{"compound": "PdF3", "space_group": "P321", "method": "HSE06", "conduction-band effective mass [m0]": 0.93}
{"compound": "RbAuF2", "space_group": "P6_3/mmc, hexagonal", "method": "r2SCAN", "conduction-band effective mass [m0]": 1.10}
{"compound": "Na2MnGe2S6", "space_group": "Cc, monoclinic", "method": "r2SCAN", "conduction-band effective mass [m0]": 0.88}
{"compound": "BaGe2P2", "space_group": "P4_2mc, tetragonal", "method": "r2SCAN", "conduction-band effective mass [m0]": 0.35}